Q: What does r2SCAN+rVV10 on rev-vdW-DF2 geometries give for an ordered monolayer of the aminosilane C8H21NSi (O-H* + R-SiMe2(NMe2) → O-SiMe2R* + HNMe2, R = butyl) on 4H-SiC(0001):OH, with a 1:1 ratio of OH to top-layer Si atoms (3.05 molecules per nm², 1 per cell) (remark: this kind of calculation missed its lab check; on the hexagonally stacked one of this polytype's two terraces; such changes were mostly too negative; the uncoated slab has two close forms, which differ in work function; the reference surface relaxed to a lower form)?
A: The work function shift ΔΦ on coating (vacuum-level step, excluding band bending) is -0.23 eV.